* WSiO4 (space group Pnc2): AM05 V/N 9.3 A^3/atom
* CoRuSi2 (space group P4/mmm): MACE-MPA-0 (machine-learned potential) V/N 11.6 A^3/atom
* GaInS2 (space group P-3m1), with the lattice vectors of InGaSe2: PBE+D3(BJ) frequency of the lowest Γ-point optical mode (negative values denote imaginary frequencies) 14.50 cm-1
* Zn6S2Se3Te (space group P3m1): PET-OMAD-S+D3(BJ) (machine-learned potential) frequency of the lowest Γ-point optical mode (negative values denote imaginary frequencies) 30.48 cm-1
* SnGe4Si (space group C2): DFT (PBEsol) V/N 21.5 A^3/atom
* WGeC2 (space group P3m1): PET-OMat-S (machine-learned potential) C44 46.58 GPa
* MgAlCH (space group P4/mmm), ε = +1.5% along [110], all other strain components zero: SevenNet-0 (machine-learned potential) (remark: doubtful: it relaxed to a cell whose proportions differ from the given one's by over 8%; without LO-TO splitting) maximum zone-center phonon frequency (no LO-TO splitting) 1124 cm-1
* AgCrS2 (silver chromium disulfide) (space group R-3m), with the lattice vectors of AuCrS2: DFT (PBEsol) net magnetization 0.00 μB per atom
* MgGeO2 (space group P4mm): PBE0@PBE theoretical electronic band gap 2.88 eV
* InSc3N4 (space group P4/mmm): r2SCAN meta-GGA frequency of the lowest Γ-point optical mode (negative values denote imaginary frequencies) 126.5 cm-1
* TiAl (titanium aluminide) (space group P-6m2): DFT (PBEsol) (remark: without LO-TO splitting) maximum zone-center phonon frequency (no LO-TO splitting) 345 cm-1
* cubic cesium lead triiodide: GW (G0W0 from LDA) theoretical electronic band gap 2.01 eV